{"compound": "wurtzite GaN", "space_group": "P63mc", "system": "Cu on Ga's site, neutral, 2 unpaired electrons", "method": "DFT (PBEsol)", "remark": "its small supercell probably lowers the symmetry; rough, as its electronic state depends on the k-points", "distance from Cu to N (the 2 nearest N) [Å]": 1.97, "distance from Cu to N (the 3rd nearest N) [Å]": 1.98, "distance from Cu to N (the 4th nearest N) [Å]": 1.99}